DFT results

compound  space group  system  method  strain-induced change in total energy [meV atom⁻¹]  half-trace of the in-plane stress tensor (compression negative) [GPa]
trigonal Ta₅Cr₃Al₂C₆  P3m1  +1.5% biaxial strain in the (0001) plane  PET-OMat-S (machine-learned potential)  6.192  5.555